{"compound": "α-cristobalite SiO2(101) with 4.9 Q³ silanols/nm²", "system": "O atom (in Br2HHfO; bonded to H and Hf; donating an H bond to O) of the adsorbed product of the step O-HfBr3* + H2O → O-HfBr2(OH)* + HBr (earlier: HfBr4 binds at O-H and loses Br as HBr), 0.61 nm⁻² coverage", "method": "HSE06 ΔSCF on r2SCAN+rVV10 geometries", "remark": "its lab check passed, but had no case like this; the product may have lower forms", "BE(O 1s) relative to E_vac of the surface prior to adsorption (single-line experimental calibration) [eV]": 536.93, "XPS chemical shift of O 1s from the substrate component [eV]": -1.02}